With rev-vdW-DF2, we obtain for the reaction Co(EtCp)2* → Co(EtCp)* + (EtCp)* on Si-terminated CoSi2(111) precovered with 5.4 Cl per nm² (lateral cell area: 1.49 nm²) (remark: this method missed its lab check on clean surfaces' barriers; the saddle has no imaginary mode on a rigid slab; any barrier to entering the layer is left out; DFT didn't follow the whole path; the saddle is mainly another motion than the bond's breaking) a TS energy vs. gas-phase reactant of -0.16 eV.

With optB88-vdW//rev-vdW-DF2, we obtain for BH3(a) → BH2(a) + H(a) on the Mo(321) surface with a preadsorbed chlorine density of 7.2 atoms/nm² (lateral cell area: 1.11 nm²) (remark: the same calculation in rev-vdW-DF2 missed its lab check on clean surfaces' barriers; the layer rearranges into a higher form than its reference, and a lower one may exist; any barrier to entering the layer is left out; the top lies below the separated reactants or products) a TS energy vs. gas-phase reactant of -2.05 eV.

Calculations on adsorbed Ru(acac)2(CO)2 → adsorbed Ru(acac)(CO)2 + adsorbed acac on Ru(0001) pre-covered by C2H5 at 4.4 nm⁻² (1.59 nm² cell, acac: acetylacetonate) with optB88-vdW//rev-vdW-DF2 (remark: the same calculation in rev-vdW-DF2 missed its lab check on clean surfaces' barriers; the layer rearranges into a higher form than its reference, and a lower one may exist; the search may have missed a lower arrangement of the layer; a lower path may have been missed; any barrier to entering the layer is left out) yield a TS energy vs. gas-phase reactant of -0.36 eV.

Calculations on the reaction Rh(cod)(Cp)* → Rh(cyclo[CH2CH2CHCHCH2CHCHCH])(Cp)* + H* on Rh(211) precovered with 7.3 CO per nm² (1.78 nm² cell, cod: 1,5-cyclooctadiene) with r2SCAN+rVV10//rev-vdW-DF2 (remark: the same calculation in rev-vdW-DF2 missed its lab check on clean surfaces' barriers; the barrier may be far too high, as the path may not begin at the reactant's lowest pose; the slab's lower magnetic state isn't used) yield a TS energy vs. gas-phase reactant of -1.82 eV and a transition-state energy relative to that on the clean surface, both referenced to the gas phase of 1.50 eV.

With r2SCAN+rVV10//rev-vdW-DF2, we obtain for the elementary step *SiBr2I2 → *SiBrI2 + *Br on the Si/Ti-terminated (131) facet of TiSi2 (C54 structure, a < b < c) (remark: the same calculation in rev-vdW-DF2 missed its lab check; it probably has a faster way to split; an earlier saddle may be higher; a reactant or product has no intact minimum) a TS energy vs. gas-phase reactant of -2.61 eV.

With r2SCAN+rVV10//rev-vdW-DF2, we obtain for Si2H6* decomposition to SiH3SiH2* and H* on the (211) face of iridium carrying 1.6 acetylacetonate groups per square nanometer (1.82 nm² cell, acac: acetylacetonate) (remark: the same calculation in rev-vdW-DF2 missed its lab check on clean surfaces' barriers; the layer has a lower arrangement that the search missed; the search may have missed a lower arrangement of the layer; the saddle is mainly another motion than the bond's breaking; a reactant or product has no intact minimum) a TS energy vs. gas-phase reactant of -0.57 eV.

Calculations on the splitting of surface-bound Ni(CH2CHCH2)2 into surface-bound Ni(CH2CHCH2)(CH2CHCH) and H on the Ni/Si-terminated (111) face of NiSi already carrying 2.6 N(CH3)2 adsorbates per square nanometer (lateral cell area: 1.16 nm²) with r2SCAN+rVV10//rev-vdW-DF2 (remark: the same calculation in rev-vdW-DF2 missed its lab check on clean surfaces' barriers; the layer rearranges into a higher form than its reference, and a lower one may exist; any barrier to entering the layer is left out) yield a TS energy vs. gas-phase reactant of -1.14 eV.

With optB88-vdW//rev-vdW-DF2, we obtain for Cl loss from AlCl3* to give AlCl2* and Cl* on the Al-terminated (110) facet of Al3Ti already carrying 17.9 Ti adatoms per nm² (lateral cell area: 1.4 nm²) (remark: the same calculation in rev-vdW-DF2 missed its lab check on clean surfaces' barriers; the surface itself rearranges; the program warned about an electronic state) a TS energy vs. gas-phase reactant of -3.36 eV and a transition-state energy relative to that on the clean surface, both referenced to the gas phase of -1.57 eV.

With optB88-vdW//rev-vdW-DF2, we obtain for the reaction Cu(dmap)2* → Cu(CH3N(CH3)CH2C(CH3)O)(dmap)* + H* on Al-terminated θ-CuAl2(001) precovered with 16.4 H per nm² (1.83 nm² cell, dmap: 1-dimethylamino-2-propoxide) (remark: the same calculation in rev-vdW-DF2 missed its lab check on clean surfaces' barriers; the saddle has no imaginary mode on a rigid slab; the surface itself rearranges; the layer rearranges into a higher form than its reference, and a lower one may exist; may include a further rebuilding of the surface) a TS energy vs. gas-phase reactant of -1.76 eV.